Computed values

Crystal & Space group & Case & Theory & n at 420 nm (for ħω < direct E_g) & Optical birefringence at λ = 420 nm (provided ħω is below the direct bandgap) \\
\hline
Y2W3O12 & P-1 & gap: HSE06, wavelength: 420, thickness: 500 & r²SCAN with independent particles and HSE06's gap, at 420 nm & 1.91 & 0.063 \\